DFT results

| Formula | Case | Method | Remark | Result |
|---|---|---|---|---|
| amorphous HfO2 with 6.7 OH/nm² | reaction O-H* + Hf(NMe2)4 → O-Hf(NMe2)3* + HNMe2 (Hf(NMe2)4 = tetrakis(dimethylamido)hafnium) at a full inhibitor layer of HCOOH (bound by HCOOH + OH* → CHO2* + H2O; 6.7 per nm²), less one molecule per cell,, 1.19 nm² surface unit cell | r²SCAN+rVV10 | an unconfirmed saddle; one patch of a glass that a learned potential made; other bonds change too; the inhibitors move aside, over an unknown barrier | Bader charge of the reacting O atom at the transition state -1.31 e; Bader charge of the reacting H atom at the transition state 0.57 e; Bader charge of the reacting Hf atom at the transition state 2.51 e; Bader charge of the reacting N atom at the transition state -1.23 e |
| amorphous SiO2 with 4.1 OH per nm² | reaction C2H6ClSi* + H2 → C2H7ClSi + H* at a full inhibitor layer of dichlorodimethylsilane (bound by SiMe2Cl2 + H* → SiC2H6Cl* + HCl; 2.8 per nm²), 1.45 nm² cell | r²SCAN+rVV10 | one patch of a glass that a learned potential made; the slab has a lower form | Bader charge of the reacting O atom at the transition state -1.55 e; Bader charge of the reacting Si atom at the transition state 2.97 e |
| amorphous Al2O3 with 7.2 OH/nm² | reaction O-H* + MoO2Cl2 → O-MoO2Cl* + HCl at a full inhibitor layer of octylphosphonic acid (bound by OctPO3H2 → OctPO3H2*; 4.5 per nm²), 1.11 nm² surface unit cell | r²SCAN+rVV10 | an unconfirmed saddle; one patch of a glass that a learned potential made; the reference layer relaxed to a lower form; the slab has a lower form | Bader charge of the reacting O atom at the transition state -1.38 e; Bader charge of the reacting H atom at the transition state 0.46 e; Bader charge of the reacting Mo atom at the transition state 2.63 e; Bader charge of the reacting Cl atom at the transition state -0.54 e |